| Formula | Symmetry | Case | Method | Result | experiment |
|---|---|---|---|---|---|
| OsReBr₆ | P3̄1m, trigonal | - | DFT-r2SCAN | density ρ 5.98 g/cm^3; decomposition energy ΔEd (compound minus competing phases) 120 meV/atom; cohesive energy (E_coh) 3.19 eV atom⁻¹ | - |
| VFe₂As | I4/mmm, tetragonal | - | DFT-PBE | density ρ 8.27 g/cm^3; cohesive energy (E_coh) 4.65 eV atom⁻¹; DOS(EF) 0.68 per eV per atom | - |
| TiCoAs | P-62m | - | DFT-r2SCAN | density ρ 7.49 g/cm^3; decomposition energy ΔEd (compound minus competing phases) 140 meV/atom; cohesive energy (E_coh) 4.81 eV atom⁻¹; DOS(EF) 0.44 per eV per atom | - |
| LiCdGe | P6̄m2, hexagonal | - | DFT-r2SCAN | density ρ 5.50 g/cm^3; decomposition energy ΔEd (compound minus competing phases) 13 meV/atom; cohesive energy (E_coh) 2.39 eV atom⁻¹; DOS(EF) 0.16 per eV per atom | - |
| TlLaF₄ | I4₁/amd, tetragonal | - | r²SCAN+rVV10 | density ρ 6.47 g/cm^3; decomposition energy ΔEd (compound minus competing phases) 77 meV/atom; cohesive energy (E_coh) 5.28 eV atom⁻¹ | - |
| Ca₂YNbO₆ | P2₁/c, monoclinic | - | DFT-PBE | density ρ 4.46 g/cm^3; decomposition energy ΔEd (compound minus competing phases) 14 meV/atom; cohesive energy (E_coh) 6.48 eV atom⁻¹ | - |
| Cs₃TaO₄ | I4̄2m, tetragonal | - | DFT-r2SCAN | density ρ 5.14 g/cm^3; cohesive energy (E_coh) 5.06 eV atom⁻¹ | - |
| K₂BeF₄ | Fd3̄m, cubic | - | DFT-r2SCAN | density ρ 2.67 g/cm^3; cohesive energy (E_coh) 4.45 eV atom⁻¹ | - |
| SbBO₃ | I4₁, tetragonal | - | DFT-PBE | density ρ 1.50 g/cm^3; decomposition energy ΔEd (compound minus competing phases) 84 meV/atom; cohesive energy (E_coh) 5.43 eV atom⁻¹ | - |
| CdFe₂S₄ | P4̄2₁m, tetragonal | - | DFT-r2SCAN | density ρ 3.72 g/cm^3; decomposition energy ΔEd (compound minus competing phases) 106 meV/atom; cohesive energy (E_coh) 3.68 eV atom⁻¹ | - |
| NaSnF3 | R3m | - | DFT-r2SCAN | density ρ 3.75 g/cm^3; decomposition energy ΔEd (compound minus competing phases) 27 meV/atom; cohesive energy (E_coh) 4.03 eV atom⁻¹ | - |
| AlP₃O₉ | R3̄, rhombohedral | - | r²SCAN+rVV10 | density ρ 2.04 g/cm^3; decomposition energy ΔEd (compound minus competing phases) 42 meV/atom; cohesive energy (E_coh) 5.63 eV atom⁻¹ | AlP3O9 (phase not stated): density = 2.78 g/cm³ (298 K) |
| CaFe₃O₆ | C2/m, monoclinic | - | DFT-r2SCAN | density ρ 4.00 g/cm^3; decomposition energy ΔEd (compound minus competing phases) 108 meV/atom; cohesive energy (E_coh) 5.19 eV atom⁻¹ | - |
| CeCo4B4-type YRh₄B₄ | - | - | DFT-r2SCAN | density ρ 8.64 g/cm^3; decomposition energy ΔEd (compound minus competing phases) 17 meV/atom; cohesive energy (E_coh) 6.27 eV atom⁻¹; DOS(EF) 0.47 per eV per atom | - |
| Li6Ga2Pb | P-3m1 | no spin | DFT-r2SCAN | density ρ 4.38 g/cm^3; cohesive energy (E_coh) 2.36 eV atom⁻¹; DOS(EF) 0.20 per eV per atom | - |
| Li₄Fe₆O₁₁ | C2/m, monoclinic | - | DFT-r2SCAN | density ρ 4.58 g/cm^3; decomposition energy ΔEd (compound minus competing phases) 65 meV/atom; cohesive energy (E_coh) 4.94 eV atom⁻¹ | - |
| Lu₂BeO₄ | Pnma, orthorhombic | - | DFT-r2SCAN | density ρ 8.14 g/cm^3; decomposition energy ΔEd (compound minus competing phases) 42 meV/atom; cohesive energy (E_coh) 6.97 eV atom⁻¹ | - |
| Cs4PbMnS4 | I-4 | - | DFT-PBE | density ρ 4.32 g/cm^3; decomposition energy ΔEd (compound minus competing phases) 99 meV/atom; cohesive energy (E_coh) 3.02 eV atom⁻¹ | - |
| EuGdO₂Cl | C2/m, monoclinic | - | DFT-PBE | density ρ 6.53 g/cm^3; decomposition energy ΔEd (compound minus competing phases) -18 meV/atom; cohesive energy (E_coh) 5.70 eV atom⁻¹ | - |
| Li₃BaMg | Cm, monoclinic | - | DFT-PBEsol | density ρ 2.13 g/cm^3; DOS(EF) 0.82 per eV per atom | - |
| Rb₂AgC₃ | R3m, rhombohedral | - | DFT-r2SCAN | density ρ 2.94 g/cm^3; decomposition energy ΔEd (compound minus competing phases) 335 meV/atom; cohesive energy (E_coh) 4.23 eV atom⁻¹ | - |
| LiBeAs | P6₃/mmc, hexagonal | - | r²SCAN+rVV10 | density ρ 3.26 g/cm^3; cohesive energy (E_coh) 3.40 eV atom⁻¹ | LiBeAs (ZrSiS type, P4/nmm): density = 3.41 g/cm³ (single crystal) |
| NbW8Mn | R3m | - | DFT-r2SCAN | density ρ 16.97 g/cm^3; decomposition energy ΔEd (compound minus competing phases) 71 meV/atom; cohesive energy (E_coh) 7.30 eV atom⁻¹; DOS(EF) 0.42 per eV per atom | - |
| EuCd(CO₃)₂ | R3̄, rhombohedral | - | DFT-r2SCAN | density ρ 4.98 g/cm^3; decomposition energy ΔEd (compound minus competing phases) 28 meV/atom; cohesive energy (E_coh) 5.47 eV atom⁻¹; DOS(EF) 0.11 per eV per atom | - |